[PBEsol ΔSCF on r2SCAN+rVV10 geometries] bare Ru(0001), surface Ru atom (bonded to 9 Ru, and to C of the adsorbate; level with the adsorbate-free surface's top heavy atom; one of 3 alike) beside reacted AlMe2(OiPr) (split into C4H10AlO (on Ru) and CH3 (on Ru)), coverage 0.99 per nm² (remark: its lab check passed, but had no case like this; other products may be lower): core-level Ru 3d5/2 binding energy (from the Fermi level, calibrated to one measured line) = 279.81 eV, core-level Ru 3d5/2 binding-energy shift (relative to the substrate's own line) = -0.18 eV
[rev-vdW-DF2] decomposition of chemisorbed or physisorbed CH3CH2CH2CH2 to surface-bound CH3CH2CH2CH and H on Ni/Si-terminated NiSi(111) (remark: not checked against measurements): reaction energy (each species adsorbed separately) = 0.12 eV
[PBE0-D3(BJ)//ωB97X-D3(BJ)] the gas-phase dissociative electron attachment e⁻ + GeCpCl3 → GeCl3 + Cp⁻ (remark: not checked against measurements): thermochemical threshold energy at 0 K = 0.74 eV
[PBE0-D3(BJ)//ωB97X-D3(BJ)] gas-phase dissociation SiMe3(NEtMe) → SiMe2(NEtMe) + CH3 (remark: not checked against measurements): bond dissociation energy at 0 K = 3.70 eV
[r2SCAN+rVV10] hexafluoroacetylacetone (enol) adsorbed on bare C54-TiSi2(001), coverage 0.64 per nm², intact (remark: the thin slab distorts; the surface is metastable, as it has a lower form): shortest bond from adsorbate F to surface Ti = 2.26 Å, shortest bond from adsorbate O to surface Ti = 1.91 Å, shortest bond from adsorbate C to surface Si = 2.05 Å, largest change in C-O bond length on adsorption = 0.160 Å, largest change in C-C bond length on adsorption = 0.125 Å, largest change in C-F bond length on adsorption = 0.073 Å
[rev-vdW-DF2] Ti(HI)NI2* → TiNI2* + HI* on N/Ti-terminated TiN(100) (remark: this method puts whole depositions too far uphill; a bond is so stretched that an adsorbate may be little more than its pieces): reaction energy (each species adsorbed separately) = 0.08 eV
[harmonic transition-state theory on optB88-vdW//rev-vdW-DF2] the reaction CH3CH(CH3)NC(CH3)(O)NCH(CH3)CH3* → iPr-amd* + O* on Cu(111), iPr-amd: N,N'-diisopropylacetamidinate (remark: the same calculation in rev-vdW-DF2 missed its lab check on barriers): log10 of the forward rate constant in s⁻¹ (200 °C) = 12.5, log10 of the forward rate constant in s⁻¹ (300 °C) = 12.6, log10 of the forward rate constant in s⁻¹ (400 °C) = 12.6, log10 of the backward rate constant in s⁻¹ (300 °C, per site at unit coverages) = 0.1
[transition-state theory on optB88-vdW//r2SCAN+rVV10] bare Mo(110) slab, triethylaluminium adsorbed on a full inhibitor layer of aniline (bound by aniline → C6H6N* + ½ H2; 2.6 per nm²), cell footprint 1.54 nm², gas pressure set to 10 Pa (remark: not checked against measurements; with estimated vibrations): log10 of the equilibrium fractional coverage by the intact molecule, ignoring reactions (250 °C) = -4.0